DFT results

| crystal | space group | method | remark | κe at 300 K (Wiedemann–Franz, r2SCAN) [W m-1 K-1] | mean sound velocity (Debye average) [km s⁻¹] | maximum sound velocity over all directions [km s⁻¹] | speed of the slowest acoustic mode in its slowest direction [km s⁻¹] | Zac (polycrystalline) [MRayl] | κ_min (Cahill, 300 K) [W m-1 K-1] |
|---|---|---|---|---|---|---|---|---|---|
| Al2CoY | No. 63 | r2SCAN+rVV10 | metallic, and in good metals electrons carry most of the heat | 20.00 | 3.60 | 6.93 | 2.80 | 28.2 | 0.91 |